Mn3Al4 (Immm) was studied in r2SCAN, where its mean energy of a set of vacancies equals 1.49 eV.
Ru5ZnAl7 (P-1) was studied in r2SCAN, where its mean energy of a set of vacancies equals 0.31 eV.
SrSn3Sb4 (Pnma) was studied in r2SCAN+rVV10, where its mean energy of a set of vacancies equals 1.30 eV.
TiMnSi (Pnma) was studied in r2SCAN, where its mean energy of a set of vacancies equals 2.40 eV.